## Ba₅SrPbSnO₂ [P4/mmm]
PBE0 results
remark: doubtful: it includes the strain energy of another functional's geometry
energy of mixing ΔE_mix (reference states: Sr₆PbSnO₂ and Ba₆PbSnO₂, both in space group P4/mmm): 4.739 meV/atom